crystal, system, method, remark, d_min(C_ads-Ta_surf) [Å], d_min(N_ads-Ta_surf) [Å], d_min(H_ads-Ta_surf) [Å], largest change in zirconium-carbon bond length on adsorption [Å], largest change in C-C bond length on adsorption [Å], largest change in zirconium-nitrogen bond length on adsorption [Å]
"ZrCp(NMe2)3 adsorbed on bare θ-TaN(0001), ending in Ta", "coverage 1.12 per nm², intact", r2SCAN+rVV10, "partly dissociated, with a bond stretched by over 18%; the surface is metastable, as it has a lower form; at best metastable, as a reacted form is lower in r2SCAN+rVV10", 2.09, 2.36, 2.26, 2.244, 0.163, 0.103